Calculated properties

DFT-r2SCAN gives Sr4CdInAg8Ga6 (I-42m) a ΔE$_f$ of -0.3 eV/atom.

TM predicts that Au$_3$Zn (#166) (remark: doubtful: it includes the strain energy of another functional's geometry) has a ΔE$_f$ of -0.1 eV/atom.

BLYP gives Sc$_3$Au$_2$Zn$_4$ (#12) (remark: doubtful: it includes the strain energy of another functional's geometry) a ΔE$_f$ of -0.5 eV/atom.

PET-OMat-S (machine-learned potential) predicts that Mn2ZnC (R-3m) has a ΔE$_f$ of -0.1 eV/atom.

optB88-vdW gives SrMg$_2$Sb$_2$O$_8$ (#147) (remark: doubtful: it includes the strain energy of another functional's geometry) a ΔE$_f$ of -2.0 eV/atom.

DFT-HSE06 gives YRhZn (#189) (remark: doubtful: it includes the strain energy of another functional's geometry) a ΔE$_f$ of -0.8 eV/atom.

r2SCAN+D3(BJ)-ATM predicts that Ti3Mo5 (C2/m) has a ΔE$_f$ of -0.1 eV/atom.

DFT-r2SCAN gives UMoB4 (Cmmm) (remark: doubtful) a ΔE$_f$ of -0.6 eV/atom.

DFT-PBEsol gives MnFe$_2$F$_8$ (#121) (remark: not the ground state) a ΔE$_f$ of -2.1 eV/atom.

r2SCAN+SOC gives Mg$_2$Sc$_2$Pd$_5$Pt$_7$ (#121) (remark: doubtful: it includes the strain energy of another functional's geometry) a ΔE$_f$ of -0.8 eV/atom.

DFT-HSE06 gives Ga$_5$N$_3$As$_2$ (#5) a ΔE$_f$ of -0.3 eV/atom.

DFT-HSE06 predicts that SrLa$_2$Cu$_3$Ag$_3$ (#189) (remark: doubtful: it includes the strain energy of another functional's geometry) has a ΔE$_f$ of -0.2 eV/atom.